Computed values

Task: estimate the r²SCAN+rVV10 result for W(NtBu)2(NMe2)2 adsorbed on bare NiSi(010), in the setting Pnma, whose b is the shortest axis (coverage 0.44 per nm², intact) (remark: partly dissociated, with a bond stretched by over 18%; the thin slab distorts; the surface is metastable, as it has a lower form).
Answer: shortest adsorbate–surface W–Ni distance 2.53 Å, shortest adsorbate–surface N–Si distance 1.79 Å, largest-magnitude change in W-N bond length on adsorption (signed) 0.374 Å, largest-magnitude change in C-N bond length on adsorption (signed) 0.082 Å and largest-magnitude change in C-H bond length on adsorption (signed) 0.011 Å

Task: estimate the vdW-DF2 result for WCl5 adsorbed on bare NiAl(110) (coverage 1.08 per nm², intact).
Answer: shortest adsorbate–surface W–Ni distance 2.52 Å